orthorhombic LaTe2S (Cmcm), 2D sheet, 1L nanosheet
functional: optB88-vdW
remark: doubtful
vacuum work function: 5.24 eV

tetragonal BaPtIn3 (100) surface (P4/nmm), 9.6 Å thick film
functional: r2SCAN+SOC
vacuum work function: 3.62 eV

hexagonal Pt5Ni (10-10) surface (P-62m), 4.1 Å thick film
functional: DFT-r2SCAN
remark: doubtful
vacuum work function: 5.06 eV

RhPdO2 (R-3m), (10-10) surface, 4.4 Å film
functional: DFT-HSE06
vacuum work function: 6.20 eV

orthorhombic Ti2VSi3 (010) surface (Amm2), 9.3 Å thick film
functional: HISS
vacuum work function: 4.42 eV

hexagonal Mg2Ge (10-10) surface (P-62m), 18.5 Å thick film
functional: MS-B86bl
vacuum work function: 3.54 eV

Ca2Pt2Cd, thin film exposing the (010) face, approximately 9 Å thick, with Pd on the outermost Pt sites
functional: DFT-r2SCAN
vacuum work function: 3.26 eV

tetragonal YCo2P2 (100) surface (P4/nmm), 5.8 Å thick film
functional: DFT-PBEsol
vacuum work function: 4.17 eV